Computed values

ωB97X-D3(BJ) gives the gas-phase ligand exchange via proton transfer GaF3 + (CH3)3CNH2 → Ga((CH3)3CNH)F2 + HF a length of the first reactant's gallium–fluorine bond undergoing reaction of 1.73 Å, a first-reactant Mayer bond order for the Ga–F bond that undergoes reaction of 1.06, a Hirshfeld stockholder charge of the first reactant's gallium atom of 0.83 e, a length of the reacting H–N bond in the second reactant of 1.02 Å and a second-reactant Mayer bond order for the H–N bond that undergoes reaction of 0.99.